Computed values

r²SCAN gives C$_{2}$Y$_{3}$ [R$\bar{3}$m] (using the Y$_{3}$O$_{2}$ cell parameters) a N(E) within ~0.2 eV of E$_{F}$ of 0.434 states/eV per atom.
SevenNet-0 (machine-learned potential) gives PbS$_{3}$V [Cmc2$_{1}$] a volume per atom of 23.8 Å³/atom.
r2SCAN0 gives Si [C2/m] a calculated E$_{g}$ of 1.52 eV. Experimentally, Si (diamond-type) has a band gap of 1.1 eV (indirect).
revTPSS gives wurtz-stannite CdCu$_{2}$S$_{4}$Si a calculated E$_{g}$ of 1.13 eV. Experimentally, it has a band gap of 2.45 eV (orthorhombic).
LDA gives Sr$_{4}$Te$_{3}$ [R$\bar{3}$m] (ε_[1$\bar{1}$00] = -2.4%, uniaxial) (remark: doubtful: this method may have relaxed the cell to another structure than the given one) a volume per atom of 37.8 Å³/atom.
MACE-MPA-0 (machine-learned potential) gives O$_{12}$Sc$_{6}$Te [R$\bar{3}$] a formation enthalpy of -3.21 eV atom⁻¹.
GGA-PBEsol gives Ca$_{5}$Cu$_{4}$Pd [P4/mmm] a N(E) within ~0.2 eV of E$_{F}$ of 0.613 states/eV per atom, a VRH shear modulus G of 22.37 GPa, an isotropic Young's modulus in the Voigt–Reuss–Hill (VRH) scheme of 57.58 GPa, an elastic tensor component C$_{11}$ of 70.72 GPa, an elastic tensor component C$_{12}$ of 34.78 GPa and an elastic tensor component C$_{13}$ of 31.33 GPa.
HSE predicts that OY$_{3}$Zr [Pm$\bar{3}$m] has a calculated E$_{g}$ of 0.00 eV.
optB88-vdW predicts that PtSe [R$\bar{3}$m] has a formation enthalpy of -0.18 eV atom⁻¹.
LDA gives high-pressure clinoenstatite (magnesium metasilicate) ((100) biaxial strain, ε = +2%) an electron effective mass m* of 0.42 m_e.
r2SCAN+rVV10 gives O$_{6}$Pb$_{3}$Sn [R3] a calculated E$_{g}$ of 2.15 eV.
PET-OMat-S (machine-learned potential) predicts that N$_{2}$Ni$_{3}$ [R$\bar{3}$c] has a formation enthalpy of 0.40 eV atom⁻¹.